Formula  Method  Remark  log₁₀ of the desorption rate coefficient in s⁻¹ at 200 °C  log₁₀ of the desorption rate coefficient in s⁻¹ at 300 °C  log₁₀ of the desorption rate coefficient in s⁻¹ at 400 °C
cyclo[CH(SiCl3)CHCHCHCH] adsorbed on Si-terminated hexagonal MoSi2(10-11)  detailed balance with unit sticking on rev-vdW-DF2  this method missed its lab check on binding energies  4.7  7.1  8.8